| Crystal | Space group | System | Functional | Remark | Mean change in bond length after relaxation, relative to the as-cut structure [%] | Greatest width of the nanowire between atomic centres [angstrom] |
|---|---|---|---|---|---|---|
| TiSi | Pnma, orthorhombic | unsupported Ø 1.02 nm nanowire with [010] axial orientation, made, 20 atoms per repeat, as Ti10Si10 | r2SCAN meta-GGA | magnetic here, unlike the bulk, perhaps spuriously | -0.4 | 9.1 |